Simulation summary

TaAgGe2 in P4/nmm by PBEsol (remark: without LO-TO splitting) -> highest zone-center phonon 230 cm-1
Ag2HgSnS3Se in Cm by PBEsol (remark: without LO-TO splitting) -> highest zone-center phonon 321 cm-1